Calculated properties

With PBEsol ΔSCF on r²SCAN+rVV10 geometries, we obtain for a surface Al atom (bonded to 6 Al, and to N of the adsorbate; 1.3 Å below the adsorbate-free surface's top heavy atom; one of 2 alike) beside reacted NF3 (split into N (on Al) and 3 × F (on Al)) on clean Al(111) surface (coverage = 0.91/nm2) (remark: its lab check passed, but had no case like this; other products may be lower) a binding energy of the Al 2p3/2 photoemission line (zero at the Fermi level, calibrated using one measured line) of 72.90 eV and an EB(Al 2p3/2) − EB(substrate Al 2p3/2) of 0.26 eV.
Calculations on a surface Al atom (bonded to 3 N, and to N of the adsorbate; 1.7 Å below the adsorbate-free surface's top heavy atom) beside intact adsorbed pyridine on AlN(0001) with a 3:4 ratio of adsorbed F to top-layer Al (coverage = 1.00/nm2) with HSE06 ΔSCF on r²SCAN+rVV10 geometries (remark: its lab check passed, but had no case like this; the slab has an unscreened polarization field; the slab's own field lowers the top's lines by roughly 0.55 eV against the substrate's; its calibration, in a metal, may not carry over; a bond of the surface opens) yield a binding energy Eb of the aluminum 2p3/2 level with respect to the vacuum level of the surface without adsorbates (calibrated to one measured line) of 80.07 eV.
With r²SCAN ΔSCF on r²SCAN+rVV10 geometries, we obtain for a surface Al atom (bonded to 3 O, and to Cl of the adsorbate; 0.5 Å above the adsorbate-free surface's top heavy atom) beside the adsorbed product of the step BCl3 → BCl2* + Cl* on bare α-Al2O3(0001) (coverage 0.73 per nm²) (remark: its lab check passed, but had no case like this; its calibration, in a metal, may not carry over; the product may have lower forms) a binding energy Eb of the aluminum 2p3/2 level with respect to the vacuum level of the surface without adsorbates (calibrated to one measured line) of 78.09 eV.
With PBEsol ΔSCF on r²SCAN+rVV10 geometries, we obtain for an Al atom (in C2H6Al; bonded to 2 C, and to 2 O of the surface) of the adsorbed product of the step O-H* + AlMe3 → O-AlMe2* + CH4 on hydroxylated wurtzite ZnO(10-10) with 3.0 terminal OH, 3.0 bridging OH and 3.0 H2O per nm² (coverage = 0.75/nm2) (remark: its lab check passed, but had no case like this; its calibration, in a metal, may not carry over; the product may have lower forms) a binding energy Eb of the aluminum 2p3/2 level with respect to the vacuum level of the surface without adsorbates (calibrated to one measured line) of 77.45 eV.